Simulation summary

We ran r²SCAN+rVV10 on YRuGaSb3 in P4/nmm, tetragonal and found that its net magnetic moment is 0.00 μB per atom.

We ran r²SCAN+rVV10 on InAlBi2 in P2/m and found that its net magnetic moment is 0.00 μB per atom.

When Li2TaMoCo4 in P4/mmm, tetragonal is calculated with DFT-PBEsol, the net magnetic moment is 0.00 μB per atom.

We ran DFT-r2SCAN on W2Co3Be in P6_3/mmc, hexagonal and found that its net magnetic moment is 1.00 μB per atom.

We ran r²SCAN+rVV10 on RhVS4 in P1 and found that its net magnetic moment is 0.00 μB per atom.

We ran DFT-r2SCAN on Fe2Pd3CuZn2Al4 in P-3m1 and found that its net magnetic moment is 0.00 μB per atom.

When Th2HfO6 in P21/c is calculated with DFT-r2SCAN, the net magnetic moment is 0.00 μB per atom.

We ran DFT-r2SCAN on Sc3B4C in C2, monoclinic and found that its net magnetic moment is 0.00 μB per atom.

When NiCoMoS4 in P1, triclinic is calculated with r²SCAN+rVV10, the net magnetic moment is 0.04 μB per atom.

We ran DFT-r2SCAN on YPtAs in P63/mmc and found that its net magnetic moment is 0.00 μB per atom.

When FeVF4 in Cmmm, orthorhombic is calculated with r²SCAN+U, the net magnetic moment is 0.17 μB per atom.

When InWO3 in I4mm, tetragonal is calculated with DFT-r2SCAN, the net magnetic moment is 0.00 μB per atom.

We ran r²SCAN0 on CsLiCl2 in P4/nmm and found that its net magnetic moment is 0.00 μB per atom.

When TiVTe2 in P6_3/mmc, hexagonal is calculated with r²SCAN+rVV10, the net magnetic moment is 0.00 μB per atom.

When Zn3Si5P6 in R3 is calculated with LAK, the net magnetic moment is 0.00 μB per atom.

We ran r²SCAN+U on CoRh3O6 in C2/m, monoclinic and found that its net magnetic moment is 0.40 μB per atom.

We ran DFT-HSE06 on Cu4PdO5 in P4_2/m, tetragonal and found that its net magnetic moment is 0.00 μB per atom.

We ran r²SCANh on Li3Ag2Al5S10 in Pc and found that its net magnetic moment is 0.00 μB per atom.

We ran DFT-PBEsol on V3CrNi8 in Fmmm and found that its net magnetic moment is 0.00 μB per atom.

We ran r²SCAN+rVV10 on Mg5CrAs4 in P2_1/m, monoclinic (remark: the magnetic order is undecided) and found that its net magnetic moment is 0.00 μB per atom.

When MoP in P-6m2 is calculated with DFT-r2SCAN, the net magnetic moment is 0.00 μB per atom.

We ran r²SCAN+U on Ni2WO6 in P-1, triclinic and found that its net magnetic moment is 0.00 μB per atom.

When TlSe-type TlInSe2 is calculated with r²SCAN+rVV10, the net magnetic moment is 0.00 μB per atom.

When BaPd3Si5 in C2/m, monoclinic is calculated with DFT-r2SCAN, the net magnetic moment is 0.00 μB per atom.